Q: What does GFN1-xTB (tight binding) give for a free-standing 2D crystal of MoS4W (biaxially strained in plane by -1.5%)?
A: The strain energy is 5.342 meV per atom and the average in-plane stress σ2D (+ tensile, − compressive) is -1.951 N/m.

Task: estimate the PBE result for AlGa3P4 in Pmm2, #25 (ε_[001] = -2%, uniaxial).
Answer: V/N 21 Å³ per atom